* Ti6AlSiC4 (space group P-6m2): PW91 density of states within about 0.4 eV of the Fermi energy 0.322 states/eV per atom
* orthorhombic MoWNb2Se8 (space group Pmm2, orthorhombic), -0.75% uniaxial strain along [001]: r2SCAN+D3(BJ) (remark: doubtful: the average over energy may be far from the value at the Fermi level itself, and can even change the other way) density of states within about 0.4 eV of the Fermi energy 0.436 states/eV per atom
* HfMoN2 (space group P3m1): DFT (LDA) density of states within about 0.4 eV of the Fermi energy 0.394 states/eV per atom
* trigonal NbTa2N3 (space group P3m1, trigonal): DFT-r2SCAN density of states within about 0.4 eV of the Fermi energy 0.252 states/eV per atom
* rhombohedral Nb3Na2S6 (space group R32, rhombohedral), +2% uniaxial strain along [0001], other dimensions held: DFT-PBEsol (remark: doubtful) density of states within about 0.4 eV of the Fermi energy 0.303 states/eV per atom
* monoclinic Si2GeSb4 (space group P21/m, monoclinic): r2SCAN+D3(BJ) density of states within about 0.4 eV of the Fermi energy 0.303 states/eV per atom
* monoclinic ZnMnPI (space group Cm, monoclinic), +1.5% biaxial strain in the (010) plane: BLYP density of states within about 0.4 eV of the Fermi energy 0.212 states/eV per atom, largest local spin magnetic moment μ_spin 4.242 μB
* hexagonal VTaN2 (space group P-6, hexagonal), -0.75% uniaxial strain along [1-100]: DFT-r2SCAN (remark: doubtful) density of states within about 0.4 eV of the Fermi energy 0.273 states/eV per atom
* orthorhombic Sn3Ag12Sb (space group Pmm2, orthorhombic): DFT-r2SCAN (remark: doubtful) density of states within about 0.4 eV of the Fermi energy 0.242 states/eV per atom
* orthorhombic AlB5As6 (space group Amm2, orthorhombic): PBE+D3(BJ) (remark: doubtful) density of states within about 0.4 eV of the Fermi energy 0.072 states/eV per atom
* cubic PtZrGe (space group P-43m, cubic): DFT-PBE density of states within about 0.4 eV of the Fermi energy 0.674 states/eV per atom
* tetragonal Ni12FeMn3 (space group P4/mmm, tetragonal), +1.5% biaxial strain in the (001) plane: DFT (LDA) density of states within about 0.4 eV of the Fermi energy 1.058 states/eV per atom, spin polarisation near the Fermi level 10.13 %, largest local spin magnetic moment μ_spin 2.841 μB, energy difference ΔE with respect to the unstrained lattice 3.822 meV per atom, mean in-plane normal stress in the tension-positive convention 3.910 GPa
* WRe3Se2Te6 (space group P3m1): DFT (LDA) density of states within about 0.4 eV of the Fermi energy 0.693 states/eV per atom, spin polarisation near the Fermi level 7.74 %, largest local spin magnetic moment μ_spin 0.463 μB
* monoclinic Ru2TiCrO8 (space group P2/m, monoclinic), on the lattice of WTiRu2O8: DFT-PBEsol (remark: doubtful) density of states within about 0.4 eV of the Fermi energy 0.717 states/eV per atom
* tetragonal Ni9Fe2Mn (space group P4/mmm, tetragonal), +0.5% biaxial strain in the (001) plane: DFT-PBEsol density of states within about 0.4 eV of the Fermi energy 0.851 states/eV per atom, spin polarisation near the Fermi level -34.54 %, largest local spin magnetic moment μ_spin 3.226 μB, energy difference ΔE with respect to the unstrained lattice 0.442 meV per atom, mean in-plane normal stress in the tension-positive convention 1.320 GPa
* half-Heusler PdMnSb, no spin: SCAN (remark: doubtful) density of states within about 0.4 eV of the Fermi energy 1.959 states/eV per atom
* cubic Zr2CO (space group Fd-3m, cubic): DFT (LDA) density of states within about 0.4 eV of the Fermi energy 0.276 states/eV per atom, energy difference ΔE with respect to the R-3m ordered configuration -2.714 meV per atom
* NbW2MoS8 (space group Pmm2), +2% biaxial strain in the (010) plane: PBE+D3(BJ) density of states within about 0.4 eV of the Fermi energy 0.224 states/eV per atom, energy difference ΔE with respect to the unstrained lattice 11.53 meV per atom, mean in-plane normal stress in the tension-positive convention 5.207 GPa
* Mn3Co3S8 (space group R-3m), -1.2% biaxial strain in the (0001) plane: BLYP density of states within about 0.4 eV of the Fermi energy 0.626 states/eV per atom, spin polarisation near the Fermi level 10.49 %, largest local spin magnetic moment μ_spin 2.661 μB
* trigonal Sb5GaN4As2 (space group P31m, trigonal), on the lattice of In5GaN4As2: DFT-PBE density of states within about 0.4 eV of the Fermi energy 0.482 states/eV per atom
* PbAs2Sb2O9 (space group I4/mmm), at 10 GPa: r2SCAN+rVV10 (remark: doubtful) density of states within about 0.4 eV of the Fermi energy 0.065 states/eV per atom
* trigonal Pt4TiTe6Se4 (space group P3m1, trigonal), -1.2% biaxial strain in the (0001) plane: DFT-PBEsol density of states within about 0.4 eV of the Fermi energy 0.384 states/eV per atom
* Mo2V2S7Se (space group Pm), -2% uniaxial strain along [001]: r2SCAN+rVV10 density of states within about 0.4 eV of the Fermi energy 0.186 states/eV per atom, spin polarisation near the Fermi level -41.55 %, largest local spin magnetic moment μ_spin 0.943 μB
* tetragonal LaCa3Ge8 (space group P-4m2, tetragonal): DFT-PBE density of states within about 0.4 eV of the Fermi energy 0.338 states/eV per atom